Calculated properties

Task: estimate the HSE06 hybrid DFT result for In interstitial near the amorphous Al2O3/amorphous InGaZn4O7 interface (4.6 Å into the amorphous Al2O3 from interface 1, bonded to 5 O at charge +3, bonded to 1 Al + 3 O at charge +1, Fermi level at the VBM of amorphous InGaZn4O7, against tetragonal In) (remark: one site in one model; includes a wider rearrangement of the stack; not converged with the cell's size; a hybrid's energy for a metal is a doubtful reference; not checked against measurements).
Answer: ΔHf (q = +3) -6.47 eV

Q: What does HISS give for a W–vacancy defect pair (W_Hf–V_O) in monoclinic HfO2 in P2_1/c, No. 14 (3-fold Hf-coordinated O site, mean distance 2.08 Å, total magnetic moment 3 μB for q = -1 and 2 μB for q = -2) (remark: the spin is unsure; this method missed its lab check)?
A: The (2-/-) thermodynamic transition level above the valence band edge is 5.68 eV and the (2-/-) thermodynamic transition level below the conduction band edge is 0.90 eV.

Q: What does r2SCAN meta-GGA give for an O atom (bonded to 1 In and 2 Zn; 2.72 Å from the defect) at interstitial H (charge -1; as a hydroxyl; nearest metals Zn at 2.6 Å, Zn at 2.7 Å, In at 2.7 Å, Ga at 3.0 Å and Zn at 3.2 Å) in amorphous In-Ga-Zn-O (In:Ga:Zn = 2:1:2) (remark: such values missed their lab check; a learned potential made the glass; it may ionize in a larger cell; metals trap two of the electrons, and in HSE06 such forms are almost never as stable as charge +1; includes a lasting rearrangement of the glass)?
A: The ¹⁷O NMR quadrupolar coupling parameter C_Q is 5.86 MHz and the ηQ is 0.41.

Task: estimate the RPBE + transition-state theory with r²SCAN vibrations result for W vacancies on Si-terminated WSi2(112) (C11b) (outermost atoms shifted to the lowest-energy configuration found without enlarging the as-cut cell) (remark: the same calculation in r2SCAN missed its lab check on pure metals' adatoms; its lowest form is Si vacancy plus W vacancy plus Si adatom; a lower path may exist; may depend on the cell's size; this form of the face wouldn't be stable in equilibrium; may not be converged with the cell's size).
Answer: log10 of the surface mass-transport diffusivity δD (cm³/s) at 100 °C along [11-1], stoichiometric crystal -77.3, log10 of the surface mass-transport diffusivity δD (cm³/s) at 300 °C along [11-1], stoichiometric crystal -52.9 and log10 of the surface mass-transport diffusivity δD (cm³/s) at 400 °C along [11-1], stoichiometric crystal -46.2

Q: What does r2SCAN meta-GGA give for an O atom (bonded to 3 In and 1 Zn; 3.95 Å from the defect) at an O vacancy holding two H (charge +2; as one H on metal and a hydroxyl; the missing O was bonded to 4 In; nearest metals In at 2.1 Å, In at 2.3 Å, In at 2.3 Å, In at 2.7 Å and Zn at 3.7 Å) in In-Zn-O in the amorphous phase (In:Zn at. ratio 2:1) (remark: not checked against measurements; a learned potential made the glass; without the cell's charged background, about 0.2 eV higher per unit of positive charge; with the core hole its sign may differ)?
A: The O 1s BE shift (initial state only) vs. mean O BE of the defect-free film is -0.27 eV and the initial-state ΔBE(O 1s) vs. the same atom without the defect is 0.23 eV.

Q: What does r2SCAN meta-GGA give for La diffusion via vacancies in Ni2Al3 in P-3m1, No. 164 (occupying the Ni lattice site, associated with a missing Ni atom) (remark: not checked against measurements; the host rearranges differently round the pair and the lone vacancy; in the lowest pair an atom of Al has filled the Ni vacancy and left its own site empty)?
A: The solute–vacancy binding enthalpy at 0 K (positive when the pair is bound) is 1.29 eV.

Q: What does HSE06 on r²SCAN geometries give for an In atom (bonded to 5 O; 2.76 Å from the defect) at interstitial H (charge -1; as a hydroxyl; nearest metals Zn at 2.6 Å, In at 2.8 Å, Ga at 2.8 Å, In at 2.8 Å and Zn at 2.9 Å) in amorphous In-Ga-Zn-O (In:Ga:Zn = 3:1:2) (remark: such values missed their lab check, which had only other elements; a learned potential made the glass; it may ionize in a larger cell; metals trap two of the electrons, and in HSE06 such forms are almost never as stable as charge +1)?
A: The ¹¹⁵In quadrupolar coupling constant C_Q is -131 MHz.

Q: What does r²SCAN+rVV10 give for the band of the rock of CH3 bonded to Si (mixed with the antisymmetric Si-C stretch of CH3 bonded to Si; the 2nd highest in wavenumber of 3 such; 2 modes per cell) at the reacting site before the step O-SiMe3* + SiH2Cl2 → O-SiH2Cl* + SiMe3Cl (earlier: SiMe3(NMe2) binds at O-H and loses NMe2 as HNMe2) on α-cristobalite SiO2(101) slab bearing 4.9 single silanols (≡Si-OH) per square nanometer of surface (A_cell = 1.6 nm²) (remark: such values missed their lab check in r2SCAN+rVV10)?
A: The position of the band's lowest-lying mode in the harmonic approximation is 758 cm^-1 and the ν̃_harm of the band's highest-wavenumber component is 767 cm^-1.

Q: What does r²SCAN-D4//ωB97X-D3(BJ) give for the gas-phase dissociation VO(OEt)3 → V(OEt)3 + O (remark: not checked against measurements)?
A: The energy required to break the bond at T = 0 K is 6.83 eV.

Q: What does a mean-field microkinetic model on optB88-vdW//rev-vdW-DF2 (worse than guessing on published processes) give for thermal ALD of CuAl2 on Al/Cu-terminated θ-CuAl2(101) from [CuI]3, then AlCl3, then H2 (doses: 10 Pa for 2 s then 100 Pa for 10 s then 100 Pa for 10 s, with 5 s purges) (remark: this model missed its lab check; growth may be false or begin too cold, as the functionals may put it too far downhill; growth from the precursor alone may be false; saturation is unsure, as dense layers rebuild the surface; unlimited, CVD-like growth from an endless supply of gas, off the film's composition, with solid CuI favoured)?
A: The net Al growth per cycle at 100 °C is 0.00 atoms/nm², the net Cu growth per cycle at 100 °C is 1.9 atoms/nm², the net Al growth per cycle at 200 °C is 0.00 atoms/nm² and the net Cu growth per cycle at 200 °C is 430 atoms/nm².

Task: estimate the r²SCAN with a full core hole result for a random O atom in amorphous In2O3 (defect-free) (remark: such values missed their lab check; a learned potential made the glass).
Answer: normalized first moment of the O K-edge absorption spectrum over 528–548 eV (1 eV broadening, calibrated to the measured ZnO peak, 56-site average) 538.23 eV, normalized first moment of the O K-edge XAS over 528–548 eV (1 eV broadening, energy axis aligned to the experimental ZnO peak, lowest of 56 sites) 537.64 eV, centre of gravity of the oxygen K-edge X-ray absorption from 528 to 548 eV, with 1 eV broadening and the energy scale set by the measured ZnO peak, largest of 56 site values 538.65 eV, 1σ spread of the O K-edge absorption centroid over 56 sites 0.24 eV, centroid of the O K-edge X-ray absorption spectrum between 528 and 548 eV, broadened by 1 eV, aligned to the experimental peak of ZnO and averaged over the 19 sites where O is coordinated by 3 In 538.24 eV and centroid of the O K-edge X-ray absorption spectrum between 528 and 548 eV, broadened by 1 eV, aligned to the experimental peak of ZnO and averaged over the 37 sites where O is coordinated by 4 In 538.22 eV

Task: estimate the ωB97X-D3(BJ) result for the product complex of the gas-phase ligand exchange Ir(Me-amd)(CO)2 + Al(CH3)3 → Ir(CH3)(CO)2 + Al(Me-amd)(CH3)2 (singlet; Me-amd: N,N'-dimethylacetamidinate).
Answer: iridium–nitrogen distance for the bond that the reaction cleaves 2.08 Å, MBO(Ir–N) for the bond broken during the reaction 0.47, aluminum–carbon distance for the bond that the reaction cleaves 3.27 Å, MBO(Al–C) for the bond broken during the reaction 0.06, r_Ir–C (bond formed during the reaction) 2.10 Å and MBO of the Ir–C bond that forms in the reaction 0.90